Computed values

In experiments on SiO2 (C2/c), the formation enthalpy is -907.6 kJ/mol (coesite, 298 K, assessed for consistency with phase equilibria). rSCAN gives coesite (SiO2) in C2/c (remark: doubtful: it includes the strain energy of another functional's geometry) a formation energy of -3.06 eV atom⁻¹.
DFT (LDA) gives the (110) L21 VMn2Al surface (4.1 Å film) (remark: doubtful) a vacuum work function of 4.53 eV.